DD-RSH-CAM run on rhombohedral YOF (R-3m), Pd on Y's site (remark: this charge state isn't settled) finished: minimum Pd–O interatomic distance in charge state +4 = 1.86 Å, off-center distance of the Pd dopant, charge state +4 = 0.38 Å, minimum Pd–O interatomic distance in charge state +3 = 1.87 Å, off-center distance of the Pd dopant, charge state +3 = 0.30 Å, minimum Pd–O interatomic distance in charge state 0 = 1.90 Å, off-center distance of the Pd dopant, charge state 0 = 0.85 Å
HSE06 hybrid DFT run on HfZrO4 (P21), Pd on Zr's site, an ordered alloy (remark: this charge state isn't settled) finished: minimum Pd–O interatomic distance in charge state -1 = 2.02 Å, off-center distance of the Pd dopant, charge state -1 = 0.30 Å, minimum Pd–O interatomic distance in charge state -2 = 2.00 Å, off-center distance of the Pd dopant, charge state -2 = 0.30 Å, minimum Pd–O interatomic distance in charge state -3 = 2.11 Å, off-center distance of the Pd dopant, charge state -3 = 0.45 Å
r2SCAN meta-GGA run on cubic SrTiO3, palladium interstitial defect (remark: this charge state isn't settled) finished: minimum Pd–O interatomic distance in charge state +4 = 1.96 Å
HSE06 hybrid DFT run on rhombohedral BaTiO3, palladium interstitial defect finished: minimum Pd–O interatomic distance in charge state +4 = 1.91 Å, minimum Pd–O interatomic distance in charge state +3 = 1.90 Å, minimum Pd–O interatomic distance in charge state +2 = 2.00 Å, minimum Pd–O interatomic distance in charge state 0 = 1.98 Å
HSE06 hybrid DFT run on alpha-quartz GeO2 (P3121), Pd on Ge's site finished: minimum Pd–O interatomic distance in charge state +3 = 1.84 Å, off-center distance of the Pd dopant, charge state +3 = 1.64 Å, minimum Pd–O interatomic distance in charge state 0 = 1.88 Å, off-center distance of the Pd dopant, charge state 0 = 0.15 Å, minimum Pd–O interatomic distance in charge state -1 = 1.93 Å, off-center distance of the Pd dopant, charge state -1 = 0.53 Å